Calculated properties

[HSEsol] monoclinic Tl₅Br₄I(100) slab (C2/m), 13.5 Å film: calculated smallest direct gap = 3.141 eV